DFT results

## In2AlN3 in Cmc21
r²SCAN, averaged at 300 K, over all directions results
average effective mass of holes: 0.90 m₀

## YAlO3 in Pnma
r²SCAN+rVV10, averaged at 300 K results
average effective mass of holes: 2.27 m₀

## BaSb2O6 in P-31m
r²SCAN, without spin-orbit coupling, averaged at 300 K, over all directions results
average effective mass of holes: 4.27 m₀

## Mg2GaPN4 in Pc
r²SCAN+rVV10, without spin-orbit coupling, averaged at 300 K, over all directions results
average effective mass of holes: 1.57 m₀

## MgHfN2 in I41/amd
a calculation of effective masses (r²SCAN on HSE06's structure, without spin-orbit coupling) results
average effective mass of holes: 0.63 m₀
smallest principal effective mass of holes: 0.59 m₀
hole effective mass in the heaviest direction: 0.73 m₀
DOS effective mass md* for holes: 1.36 m₀
energy separation to the next band at the valence band maximum: 0.00 eV
closest approach in energy of the top valence band to the next lower band around the VBM: 0.00 eV

## BeO in P42/mnm
r²SCAN+rVV10, averaged at 300 K results
average effective mass of holes: 1.69 m₀

## NaLi2AsO4 in Pmn21
r²SCAN+rVV10, averaged at 300 K results
average effective mass of holes: 5.21 m₀

## chalcopyrite CdSiAs2
a calculation of effective masses (r²SCAN on HSE06's structure, without spin-orbit coupling) results
average effective mass of holes: 0.30 m₀
smallest principal effective mass of holes: 0.18 m₀
hole effective mass in the heaviest direction: 0.46 m₀
DOS effective mass md* for holes: 0.32 m₀
energy separation to the next band at the valence band maximum: 0.28 eV
closest approach in energy of the top valence band to the next lower band around the VBM: 0.20 eV

## CdZn2O3 in Cmc21
r²SCAN, averaged at 300 K, over all directions results
average effective mass of holes: 1.77 m₀

## Sr3Ga2O6 in I4/mmm
r²SCAN, averaged at 300 K, over all directions results
average effective mass of holes: 1.24 m₀

## Al2Se3 in Cc
r²SCAN, averaged at 300 K, over all directions results
average effective mass of holes: 1.41 m₀

## MgCdO2 in P3m1
r²SCAN, averaged at 300 K, over all directions results
average effective mass of holes: 2.46 m₀

## GaCrTeO6 in P42nm
r²SCAN+rVV10, without spin-orbit coupling, averaged at 300 K, over all directions results
average effective mass of holes: 5.83 m₀

## ZrVO4 in P2/c
r²SCAN+rVV10, without spin-orbit coupling, averaged at 300 K, over all directions results
average effective mass of holes: 2.34 m₀

## Ca3TeO6 in R-3
r²SCAN+rVV10, without spin-orbit coupling, averaged at 300 K, over all directions results
average effective mass of holes: 3.96 m₀

## Cu2MgSiSe4 in Pmn21
r²SCAN+rVV10, averaged at 300 K results
average effective mass of holes: 0.88 m₀

## ZnIn2GeN4 in I-42m
r²SCAN, averaged at 300 K, over all directions results
average effective mass of holes: 1.02 m₀

## cubic Na3SbSe4 in I-43m
r²SCAN, averaged at 300 K, over all directions results
average effective mass of holes: 1.29 m₀

## Zn2BeO3 in Imm2
r²SCAN+rVV10, averaged at 300 K results
average effective mass of holes: 1.31 m₀

## AlVO3 in R-3
r²SCAN+rVV10, without spin-orbit coupling, averaged at 300 K, over all directions results
average effective mass of holes: 4.88 m₀

## LiLa(CN2)2 in P21/m
r²SCAN+rVV10, without spin-orbit coupling, averaged at 300 K, over all directions results
average effective mass of holes: 1.11 m₀

## hexagonal InGaO3 in P63/mmc
r²SCAN+rVV10, averaged at 300 K results
average effective mass of holes: 2.61 m₀

## Au2SiO3 in P212121
r²SCAN, averaged at 300 K, over all directions results
average effective mass of holes: 1.38 m₀

## CsGaS2-mC16 in C2/c
r²SCAN+rVV10, averaged at 300 K results
average effective mass of holes: 2.74 m₀